{"formula": "gas-phase dissociative electron attachment e⁻ + APTES → CH3CH2OSi(CH2CH2)(OCH2CH3)2 + CH2NH2⁻", "case": "parent molecule: (3-aminopropyl)triethoxysilane", "xc": "B2GP-PLYP-D3(BJ)//ωB97X-D3(BJ)", "remark": "not checked against measurements", "thermochemical onset at 0 K [eV]": 3.92}
{"formula": "Si(100)-(2×1), with one NH2 and one H on each dimer, and every NH2 on the same side of the row", "case": "band of the Si-N stretch of NH2 bonded to Si (mixed with the motion of the slab's own bonds; one mode per cell) at the reacting site before the step N-H* + SiMe3(NMe2) → N-SiMe3* + HNMe2, 1.2 nm² cell", "xc": "PBEsol", "band position (harmonic approximation) [cm⁻¹]": 789}